DFT results

We ran LDA on r2SCAN+rVV10 geometries on a shorted metal/AlN/metal structure ((0001)-oriented wurtzite film, Ru(0001) electrodes) (8 cation planes thick, hcp Ru strained to fit the film, abrupt single-domain model) (remark: the same calculation in HSE06 missed its lab check; sensitive to the k-mesh) and found that its electron barrier height for polarization directed away from the interface is 2.62 eV, its φ_Bn at the interface where P points from the film into the electrode is 2.79 eV, its hole barrier Φ_h at the interface with negative bound polarization charge is 1.70 eV and its p-type Schottky barrier with polarisation pointing towards the interface is 1.54 eV.
We ran rev-vdW-DF2 on CHCCHCO* dissociation to CCCHCO* + H* at the (0001) surface of cobalt (remark: not checked against measurements) and found that its ΔE of reaction with adsorbates at infinite separation is 0.34 eV.
We ran r2SCAN ΔSCF on r2SCAN+rVV10 geometries on a C atom (in C4H10NSi; bonded to 3 H and C; one of 2 alike) of reacted SiH3(NEt2) (split into C4H10NSi (on Ir) and 3 × H (on Ir)) on adsorbate-free Ir (111) facet (surface coverage 0.98 nm⁻²) (remark: not checked against measurements; other products may be lower; the hole is probably overscreened in this small cell; a charge-transfer final state, so the main line may lie higher) and found that its core-level C 1s binding-energy shift (relative to C bonded to 3 H and C in gaseous SiH3(NEt2), after adding the adsorbate-free surface's work function) is -0.34 eV and its final-state (screening) part of the C 1s shift (relative to C bonded to 3 H and C in gaseous SiH3(NEt2), after adding the adsorbate-free surface's work function) is -1.47 eV.
When the vacancy-mediated jump of one Ni solute atom into an adjacent vacant Mo site in Mo (No. 229) (jump vector (0.5, 0.5, 0.5) in fractional coordinates, jump length 2.73 Å) is calculated with RPBE + a wind-force scattering model (remark: the same calculation in r2SCAN missed its lab check; its sign is often wrong in transition metals), the electron-wind parameter K = ρZ_wind for I ∥ jump vector, counted negative when the wind drives the atom along the electron flow is -130 μΩ-cm.
When the gas-phase dissociative ionization e⁻ + AsH2(NMe2) → AsH2 + NMe2⁺ + 2 e⁻ is calculated with r2SCAN-D4//ωB97X-D3(BJ) (remark: not checked against measurements; a ground state's spin is unsure; the ion is taken intact, though it has a lower isomer), the thermochemical threshold at 0 K is 10.63 eV.
We ran transition-state theory on r2SCAN+rVV10 (no better than guessing on published processes) on the initial uptake of tricarbonyl(trimethylenemethane)ruthenium after the inhibitor thiophene (100 Pa; a full layer wherever it stays) on Ru(0001) (clean) vs. a-SiO2 (4.1 OH nm⁻²) (precursor pressure at the surface 10 Pa) (remark: this method missed its lab check on sticking probabilities; first steps on ideal surfaces, not a film's selectivity; one patch of a glass that a learned potential made; the reference surface relaxed to a lower form; the slab has a lower form; this approach missed its lab check on selectivity; uptake on Ru(0001) may be too high) and found that its orders of magnitude by which uptake on Ru(0001) is faster than on SiO2 at 150 °C is 5.6.
We ran RPBE on interstitial C at the metastable form of the coincidence interface of Si-terminated NiSi2(111) with O-terminated α-quartz SiO2(0001) (solute coverage 1 atom per 0.88 nm², 7:4 coincidence cell, 19.1° rotation, SiO2 strained 2.4% and 2.4%) (remark: the same calculation in r2SCAN missed its lab check; an idealized interface, with no sites tried inside the SiO2; the partner has distorted; the clean interface may be only metastable; the conductor would break within itself first; the fracture surfaces are metastable; the bare oxygen-rich face may have a lower form) and found that its solute-induced change in the work of separation per solute atom in the Rice-Wang model, solute on the NiSi2 side after fracture (negative = embrittling) is -0.29 eV.
We ran one-shot HSE06 on r2SCAN+rVV10 orbitals and geometries on a free-standing (011) film of 8 cation layers cut from polar orthorhombic (Pca21) HfO2 (polar axis c, with 4 H2O taken up on each face per 37 Å² cell) (remark: not checked against measurements; some molecules are loosely bound and turn easily; sensitive to the arrangement of H; the k-mesh can miss a band edge) and found that its bulk-referenced electron affinity (positive polarization face) is 0.06 eV and its bulk-based EA of the negatively polarized surface is 1.38 eV.
When gaseous Mo(NtBu)2(NH2)2 (name: diamidobis(tert-butylimido)molybdenum) is calculated with ωB97X-D3(BJ), the shortest distance from the central molybdenum atom to a ligand nitrogen atom is 1.724 Å, the max. central atom-ligand distance d(Mo-N) is 1.962 Å, the smallest angle between two Mo–N bonds at the same Mo atom is 107 ° and the maximum N–Mo–N valence angle is 114 °.
We ran harmonic transition-state theory on r2SCAN+rVV10//rev-vdW-DF2 on CO2* → CO* + O* on Si-terminated tetragonal MoSi2(112) with 12.1 O/nm² preadsorbed (surface cell area 1.24 nm²) (remark: the same calculation in rev-vdW-DF2 missed its lab check on clean surfaces' barriers; the surface itself rearranges; the layer has a lower arrangement that the search missed; the barrier may be too high, as the path starts above the reactants' lowest state; the layer rearranges into a higher form than its reference, and a lower one may exist; may include a further rebuilding of the surface) and found that its log10 k_f(200 °C) in s⁻¹ is 3.1, its log10 k_f(300 °C) in s⁻¹ is 4.8 and its log10 k_f(400 °C) in s⁻¹ is 6.0.
When a F-for-N substitution adjacent to an interstitial H atom in wurtzite GaN (No. 186) (defect charge +1, C1 point symmetry) is calculated with PBEsol at r2SCAN's lattice, the average H–Ga bond length (2 bonds of the defect H, 72-site supercell, single k-point) is 1.679 Å and the average F–Ga bond length (2 bonds of the defect F, 72-site supercell, single k-point) is 1.950 Å.
When free-standing monolayer 1H-MoS2 with a 21.8°, Mo-Mo-bonded 5-7 tilt boundary and one adsorbed Re atom is calculated with rev-vdW-DF2 on r2SCAN+rVV10 geometries (remark: the same calculation in r2SCAN+rVV10 missed its lab check; the saddle is unconfirmed), the transition-state energy of through-layer migration, adatom on the pristine layer as reference is -3.69 eV.